{"formula": "C3H6N8O3", "sg": "P2_1/c", "xc": "r2SCAN+rVV10", "mean Bader charge (C) [e]": 0.96, "mean Bader charge (H) [e]": 0.52, "mean Bader charge (O) [e]": -0.59, "mean Bader charge (N) [e]": -0.53}
{"formula": "Ni2YLa2", "sg": "P4/mbm", "xc": "r2SCAN", "electrons per atom (filled shells, Ni 3d)": 8.9, "band centre from the Fermi level (filled shells, Ni 3d) [eV]": -1.77}